Q: What does RPBE on rescaled r²SCAN geometries give for a free-standing 4.8 nm thick (110) film of CuAl2 in I4/mcm ([001] transport at 300 K, 45-atomic-layer slab with two Al-terminated surfaces, each cleaved 1.35 Å above the underlying Al layer) (remark: not checked against measurements)?
A: The ballistic electrical conductance per unit transverse length is 55.0 G₀/nm, the ballistic conductance per unit area is 0.869 ×10¹⁵ S/m², the (G_bal/A)/(G_bal/A)_bulk is 0.769 and the conductivity relative to bulk at the same constant relaxation time is 0.642.

Task: estimate the PBEsol on rescaled r²SCAN geometries result for a free-standing 0.66 nm thick (100) film of TaN in Fm-3m (3-atomic-layer film with current flowing along [011] at 300 K) (remark: not checked against measurements).
Answer: ballistic-limit G/W (chemical potential shift Δμ = -0.2 eV) 13.0 G₀/nm, ballistic-limit G/W (chemical potential shift Δμ = -0.1 eV) 14.5 G₀/nm, ballistic-limit G/W (chemical potential shift Δμ = +0.1 eV) 14.9 G₀/nm and ballistic-limit G/W (chemical potential shift Δμ = +0.2 eV) 14.1 G₀/nm

Q: What does DFT-r2SCAN give for a free-standing 0.8 nm thick (10-10) film of Pd2Al3 in P-3m1 (7 atomic layers thick, Al-terminated top and bottom, current in the [0001] direction at 300 K) (remark: not checked against measurements)?
A: The ballistic electrical conductance per unit transverse length is 3.09 G₀/nm, the ballistic conductance per unit area is 0.297 ×10¹⁵ S/m², the (G_bal/A)/(G_bal/A)_bulk is 0.684 and the conductivity relative to bulk at the same constant relaxation time is 0.531.